Simulation summary

(100) BaCuNiAs<sub>2</sub> surface (I-4m2), 6.3 Å thick
functional: PBE
surface formation energy: 0.74 J/m2

(11-20) CSi<sub>3</sub> surface (P3m1), 6.8 Å thick
functional: optB88-vdW
surface formation energy: 0.89 J/m2

(11-20) ordered HgS<sub>0.5</sub>Se<sub>0.5</sub> surface (P3m1), 4.3 Å thick
functional: PBE+D3
remark: doubtful: it includes the strain energy of another functional's geometry
surface formation energy: 0.26 J/m2

(010) IrGe surface (Pnma), 7.1 Å thick
functional: PBEsol
surface formation energy: 1.84 J/m2

CsKO (F-43m), (110) surface, 11.7 Å film
functional: LDA
surface formation energy: 0.25 J/m2

(001) cotunnite-type SrH<sub>2</sub> surface (Pnma), 10.8 Å thick
functional: rSCAN
remark: doubtful: it includes the strain energy of another functional's geometry
surface formation energy: 0.60 J/m2

(110) CoCuAl<sub>2</sub> surface (P4/mmm), 8.2 Å thick
functional: LDA
remark: doubtful: it includes the strain energy of another functional's geometry
surface formation energy: 2.09 J/m2

(110) Cs<sub>2</sub>NaScF<sub>6</sub> surface (Fm-3m), 9.1 Å thick
functional: PBE
remark: doubtful: it includes the strain energy of another functional's geometry
surface formation energy: 0.40 J/m2

SnGe2SeTe2 (P3m1), (010) surface, 4.2 Å film
functional: vdW-DF
remark: doubtful: it includes the strain energy of another functional's geometry
surface formation energy: 0.20 J/m2

NiCuSb2 (P-3m1), (10-10) surface, 7.0 Å film
functional: r2SCAN
surface formation energy: 0.71 J/m2

(100) Ru<sub>5</sub>Rh<sub>2</sub> surface (C2/m), 8.8 Å thick
functional: r2SCAN
surface formation energy: 2.85 J/m2

(001) cubic Mo<sub>4</sub>GaS<sub>8</sub> surface, 4.8 Å thick
functional: PBEsol
surface formation energy: 0.57 J/m2

(010) WMoGeSi<sub>3</sub> surface (Amm2), 4.6 Å thick
functional: PBEsol
remark: doubtful: it includes the strain energy of another functional's geometry
surface formation energy: 2.29 J/m2

LiBO2 (P21/c), (010) surface, 8.7 Å film
functional: r2SCAN
surface formation energy: 0.70 J/m2

(001) NaCl-type LaTe surface, 16.2 Å thick
functional: LDA
remark: doubtful: it includes the strain energy of another functional's geometry
surface formation energy: 0.56 J/m2

(100) monoclinic GaAlO<sub>3</sub> surface, 11.8 Å thick
functional: PBEsol
remark: doubtful: it includes the strain energy of another functional's geometry
surface formation energy: 0.97 J/m2

(11-20) AgAl surface (P-6m2), 4.5 Å thick
functional: LDA
remark: doubtful: it includes the strain energy of another functional's geometry
surface formation energy: 1.25 J/m2

FeBiI (Pmn21), (100) surface, 7.5 Å film
functional: PET-OMat-S (machine-learned potential)
surface formation energy: 0.46 J/m2

(11-20) ordered PbS<sub>0.5</sub>Se<sub>0.5</sub> surface (R-3m), 6.4 Å thick
functional: PBE
remark: doubtful: it includes the strain energy of another functional's geometry
surface formation energy: 0.50 J/m2

(001) Mg<sub>2</sub>Zn surface (C2/c), 12.4 Å thick
functional: PBE
surface formation energy: 0.58 J/m2

AlB3P2As2 (R3m), (11-20) surface, 5.1 Å film
functional: PBE+D3(BJ)
remark: doubtful: it includes the strain energy of another functional's geometry
surface formation energy: 1.51 J/m2

(100) BaMgSi surface (P4/nmm), 6.9 Å thick
functional: rev-vdW-DF2
remark: doubtful: it includes the strain energy of another functional's geometry
surface formation energy: 0.92 J/m2

(100) PtNiGeSi surface (P2<sub>1</sub>), 9.7 Å thick
functional: AM05
remark: doubtful: it includes the strain energy of another functional's geometry
surface formation energy: 0.95 J/m2

(100) Te<sub>5</sub>Se surface (C2), 5.9 Å thick
functional: LDA
surface formation energy: 0.41 J/m2

(110) CrB<sub>4</sub> surface (Immm), 7.3 Å thick
functional: PBE
remark: doubtful: it includes the strain energy of another functional's geometry
surface formation energy: 2.37 J/m2

(100) ordered CdSe<sub>0.4</sub>Te<sub>0.6</sub> surface (I-4m2), 4.5 Å thick
functional: PET-OMAD-S (machine-learned potential)
surface formation energy: 0.24 J/m2

(111) CeSn<sub>3</sub> surface (Pm-3m), 5.4 Å thick
functional: MACE-MPA-0 (machine-learned potential)
surface formation energy: 0.66 J/m2

(001) GeSiN<sub>2</sub>O surface (P2<sub>1</sub>), 19.2 Å thick
functional: WC
remark: doubtful: it includes the strain energy of another functional's geometry
surface formation energy: 1.57 J/m2

(010) ordered Si<sub>1.5</sub>Ge<sub>0.5</sub>C surface (Cc), 10.1 Å thick
functional: PET-OMat-S (machine-learned potential)
surface formation energy: 1.34 J/m2

Ni2In3 (P-3m1), (10-10) surface, 3.8 Å film
functional: PBEsol
surface formation energy: 1.44 J/m2

(100) InGa<sub>2</sub>Sb<sub>3</sub> surface (I-4m2), 4.4 Å thick
functional: PET-MAD-S 1.6 (machine-learned potential)
surface formation energy: 0.44 J/m2

(010) Cd<sub>3</sub>Zn<sub>2</sub>Se<sub>4</sub>Te surface (Cm), 6.5 Å thick
functional: PBE
surface formation energy: 0.28 J/m2